formula  system  theory  remark  ⁶⁷Zn NQCC (C_Q) [MHz]
amorphous InGaZnO4 (cooled at 3 K/ps)  Zn atom (bonded to 4 O; 3.47 Å from the defect) at interstitial H (charge +1; as a hydroxyl; nearest metals In at 2.5 Å, In at 2.7 Å, In at 2.7 Å, Zn at 2.7 Å and Ga at 2.7 Å)  LAK on r2SCAN geometries  such values missed their lab check; a learned potential made the glass  25.6